DFT results

Q: What does r²SCAN give for Ge5C7 (No. 8) (P = 6 GPa)?
A: The distance from carbon to the furthest atom in its first coordination sphere is 2.180 Å and the change in cell volume is -5.408 %.

Q: What does PBEsol give for HfZrCN (No. 6) (+2% uniaxial deformation along [010])?
A: The distance from carbon to the furthest atom in its first coordination sphere is 2.325 Å and the mean ε_trans is -0.420 %.

Task: estimate the PBEsol result for Hf4CN2 (No. 67) (+1.6% equibiaxial strain in (001)).
Answer: distance from carbon to the furthest atom in its first coordination sphere 2.310 Å and lattice strain Δd/d_0 of the (001) planes -1.320 %

Q: What does PBEsol give for GeSiC (No. 44)?
A: The distance from carbon to the furthest atom in its first coordination sphere is 2.036 Å.

Q: What does PBE give for SiCO4 (No. 20) (P = 5 GPa)?
A: The distance from carbon to the furthest atom in its first coordination sphere is 1.389 Å and the change in cell volume is -7.511 %.

Q: What does PBE give for ZrTa2W3C6 (No. 8) (+1.6% uniaxial deformation along [010])?
A: The distance from carbon to the furthest atom in its first coordination sphere is 2.349 Å and the mean ε_trans is -0.481 %.

Q: What does PBE give for PbSi2C3 (Imm2)?
A: The distance from carbon to the furthest atom in its first coordination sphere is 1.947 Å.

Q: What does r²SCAN give for Hf2NbTi2C5 (No. 44) (+2% equibiaxial strain in (001))?
A: The distance from carbon to the furthest atom in its first coordination sphere is 2.315 Å and the lattice strain Δd/d_0 of the (001) planes is -0.925 %.

Q: What does PBEsol give for GeC3Si6 (No. 8) (+1% equibiaxial strain in (001))?
A: The distance from carbon to the furthest atom in its first coordination sphere is 2.038 Å and the lattice strain Δd/d_0 of the (001) planes is -0.716 %.

Q: What does PBEsol give for Si2CGe (No. 31) (+0.75% equibiaxial strain in (001))?
A: The distance from carbon to the furthest atom in its first coordination sphere is 1.985 Å and the lattice strain Δd/d_0 of the (001) planes is -0.281 %.

Task: estimate the PBEsol result for TaNbC2 (No. 8) (+0.5% uniaxial deformation along [001]).
Answer: distance from carbon to the furthest atom in its first coordination sphere 2.241 Å and mean ε_trans -0.127 %

Q: What does r²SCAN give for Ta2W2CN3 (Imm2) (-1.2% uniaxial strain along [100])?
A: The distance from carbon to the furthest atom in its first coordination sphere is 2.215 Å and the mean ε_trans is 0.246 %.

Task: estimate the PBE result for ZnSnCSe (No. 24) (-0.75% uniaxial deformation along [010]).
Answer: distance from carbon to the furthest atom in its first coordination sphere 2.182 Å and mean ε_trans 0.280 %

Q: What does r²SCAN+rVV10 give for GeSi3C4 (No. 25) (P = 4 GPa)?
A: The distance from carbon to the furthest atom in its first coordination sphere is 1.677 Å and the change in cell volume is -4.200 %.

Task: estimate the PBEsol result for HfNb2CN2 (Imm2) (+2.4% uniaxial strain along [010]).
Answer: distance from carbon to the furthest atom in its first coordination sphere 2.255 Å and mean ε_trans -0.470 %

Task: estimate the PBEsol result for K2La2SiC3O12 (No. 6) (+2.25% equibiaxial strain in (001)).
Answer: distance from carbon to the furthest atom in its first coordination sphere 1.310 Å and lattice strain Δd/d_0 of the (001) planes -3.234 %

Task: estimate the r²SCAN result for GeSi3C6 (No. 8) (+1.2% equibiaxial strain in (010)).
Answer: distance from carbon to the furthest atom in its first coordination sphere 1.661 Å and lattice strain Δd/d_0 of the (010) planes -1.349 %

Q: What does PBE give for BC2N (No. 25) (-0.75% equibiaxial strain in (100))?
A: The distance from carbon to the furthest atom in its first coordination sphere is 1.579 Å and the lattice strain Δd/d_0 of the (100) planes is 0.130 %.

Q: What does r²SCAN give for Ti2NbCN2 (No. 38) (-0.5% equibiaxial strain in (100))?
A: The distance from carbon to the furthest atom in its first coordination sphere is 2.175 Å and the lattice strain Δd/d_0 of the (100) planes is 0.194 %.

Task: estimate the r²SCAN result for Ge6SiC5 (No. 8) (P = 12 GPa).
Answer: distance from carbon to the furthest atom in its first coordination sphere 2.162 Å and change in cell volume -7.486 %

Task: estimate the PBE result for SnSi5C6 (No. 8) (-0.75% uniaxial deformation along [001]).
Answer: distance from carbon to the furthest atom in its first coordination sphere 2.147 Å and mean ε_trans 0.083 %

Task: estimate the PBE result for Hf2Ti2CN3 (No. 25).
Answer: distance from carbon to the furthest atom in its first coordination sphere 2.259 Å

Q: What does PBEsol give for eta carbide (Fe2C) (-1.5% equibiaxial strain in (100))?
A: The distance from carbon to the furthest atom in its first coordination sphere is 1.918 Å and the lattice strain Δd/d_0 of the (100) planes is 1.621 %.

Task: estimate the PBEsol result for W8SiCN6 (Fmm2) (-3% uniaxial strain along [100]).
Answer: distance from carbon to the furthest atom in its first coordination sphere 2.405 Å and mean ε_trans 1.028 %

Task: estimate the r²SCAN result for Ge3C (No. 10) (+2.4% equibiaxial strain in (001)).
Answer: distance from carbon to the furthest atom in its first coordination sphere 1.503 Å and lattice strain Δd/d_0 of the (001) planes -1.460 %

Task: estimate the PBE result for Ta3NbC4 (No. 65) (-3% uniaxial deformation along [010]).
Answer: distance from carbon to the furthest atom in its first coordination sphere 2.262 Å and mean ε_trans 0.428 %

Q: What does r²SCAN give for Ge3Si8C (Cm) (-3% uniaxial strain along [100])?
A: The distance from carbon to the furthest atom in its first coordination sphere is 2.137 Å and the mean ε_trans is 0.740 %.

Task: estimate the r²SCAN result for Zr2CSi (No. 59).
Answer: distance from carbon to the furthest atom in its first coordination sphere 2.589 Å

Q: What does r²SCAN give for Zr2TaMoC4 (No. 12) (+3% equibiaxial strain in (100))?
A: The distance from carbon to the furthest atom in its first coordination sphere is 2.358 Å and the lattice strain Δd/d_0 of the (100) planes is -1.836 %.

Task: estimate the PBE result for TiSiC2 (Cm) (-0.8% biaxial strain in the (001) plane).
Answer: distance from carbon to the furthest atom in its first coordination sphere 2.069 Å and lattice strain Δd/d_0 of the (001) planes 0.612 %

Task: estimate the PBEsol result for SnSi9C2 (No. 8) (-1% uniaxial deformation along [010]).
Answer: distance from carbon to the furthest atom in its first coordination sphere 2.181 Å and mean ε_trans 0.223 %

Q: What does r²SCAN give for NbMoC2 (Pmm2) (-0.5% biaxial strain in the (001) plane)?
A: The distance from carbon to the furthest atom in its first coordination sphere is 2.269 Å and the lattice strain Δd/d_0 of the (001) planes is 0.337 %.